First-principles data

AuGaAl, (110) film, about 11 Å thick, with In for the outermost Al by r2SCAN+rVV10 → density of electronic states g(E) within roughly 0.2 eV on either side of the Fermi level 0.306 states/eV per atom
(100) K$_2$Au$_3$ surface (space group Immm), 7.3 Å thick by GGA-PBEsol → density of electronic states g(E) within roughly 0.2 eV on either side of the Fermi level 0.352 states/eV per atom
cobalt monoboride (space group Pnma) by LDA (remark: doubtful) → density of electronic states g(E) within roughly 0.2 eV on either side of the Fermi level 0.160 states/eV per atom
ZrTi$_4$N$_5$ (space group C2/m) by BLYP → density of electronic states g(E) within roughly 0.2 eV on either side of the Fermi level 0.414 states/eV per atom
(110) Heusler TiRu$_2$Al surface, 4.3 Å thick by r2SCAN+SOC → density of electronic states g(E) within roughly 0.2 eV on either side of the Fermi level 1.003 states/eV per atom
Ta2NbC3 (space group I4/mmm), (001) surface, 13.3 Å film by GGA-PBE → density of electronic states g(E) within roughly 0.2 eV on either side of the Fermi level 0.297 states/eV per atom
(110) B2 nickel monoaluminide surface (space group Pm$\bar{3}$m), 12.3 Å thick by GGA-PBE → density of electronic states g(E) within roughly 0.2 eV on either side of the Fermi level 0.492 states/eV per atom
(100) gallium antimonide surface (space group I$\bar{4}$m2), 8.2 Å thick by GGA-PBEsol → density of electronic states g(E) within roughly 0.2 eV on either side of the Fermi level 0.387 states/eV per atom
(001) Ni$_2$CuSn surface (space group Cmcm), 6.5 Å thick by LDA → density of electronic states g(E) within roughly 0.2 eV on either side of the Fermi level 0.621 states/eV per atom
ZrSeTe (space group P3m1), two-dimensional structure, 2 layers thick by GGA-PBEsol → density of electronic states g(E) within roughly 0.2 eV on either side of the Fermi level 0.259 states/eV per atom
NiAs, (11-20) film, about 7 Å thick, with Fe for the outermost Ni by GGA-PBE → density of electronic states g(E) within roughly 0.2 eV on either side of the Fermi level 0.760 states/eV per atom, degree of spin polarisation around E$_F$ -23.65 %, largest local magnetic moment (spin contribution) 1.648 μB
CuZnSe$_2$ (space group R3m) by LDA → density of electronic states g(E) within roughly 0.2 eV on either side of the Fermi level 0.476 states/eV per atom, average band velocity magnitude at E$_F$ 4.606 10⁵ m/s
Au3In2Sb (space group C2/m), (010) surface, 7.9 Å film by GGA-PBE (remark: doubtful) → density of electronic states g(E) within roughly 0.2 eV on either side of the Fermi level 0.438 states/eV per atom
(11$\bar{2}$0) LiPt surface (space group P$\bar{6}$m2), 8.3 Å thick by GGA-PBEsol (remark: doubtful) → density of electronic states g(E) within roughly 0.2 eV on either side of the Fermi level 0.546 states/eV per atom
(11$\bar{2}$0) HfMoN$_2$ surface (space group P$\bar{6}$m2), 7.4 Å thick by BLYP → density of electronic states g(E) within roughly 0.2 eV on either side of the Fermi level 0.696 states/eV per atom
(100) SRO surface (space group Pnma), 11.0 Å thick by GGA-PBEsol → density of electronic states g(E) within roughly 0.2 eV on either side of the Fermi level 0.959 states/eV per atom
(100) ZrTiGe$_2$Si$_2$ surface (space group C2), 4.4 Å thick by r²SCAN → density of electronic states g(E) within roughly 0.2 eV on either side of the Fermi level 0.428 states/eV per atom
Ta2BP, (11-20) film, about 8 Å thick (on the ordered crystal's own axes) by GGA-PBEsol → density of electronic states g(E) within roughly 0.2 eV on either side of the Fermi level 0.562 states/eV per atom
(11$\bar{2}$0) Hf$_2$ZrCN surface (space group R3m), 6.5 Å thick by GGA-PBEsol → density of electronic states g(E) within roughly 0.2 eV on either side of the Fermi level 0.809 states/eV per atom
ThReB4 (space group Cmmm), (010) surface, 9.5 Å film by r²SCAN → density of electronic states g(E) within roughly 0.2 eV on either side of the Fermi level 0.372 states/eV per atom
(11$\bar{2}$0) NiAgIn$_3$ surface (space group P3m1), 9.3 Å thick by GGA-PBE (remark: doubtful) → density of electronic states g(E) within roughly 0.2 eV on either side of the Fermi level 0.476 states/eV per atom
(10$\bar{1}$0) Hf$_2$CN surface (space group P$\bar{3}$m1), 11.0 Å thick by GGA-PBEsol → density of electronic states g(E) within roughly 0.2 eV on either side of the Fermi level 0.495 states/eV per atom
NiSi2 (space group Fm-3m), (111) surface, 15.7 Å film by WC → density of electronic states g(E) within roughly 0.2 eV on either side of the Fermi level 0.334 states/eV per atom
nickel monosilicide, (001) surface slab, thickness ≈ 8 Å, Al substituted for the outermost Si by GGA-PBE → density of electronic states g(E) within roughly 0.2 eV on either side of the Fermi level 0.413 states/eV per atom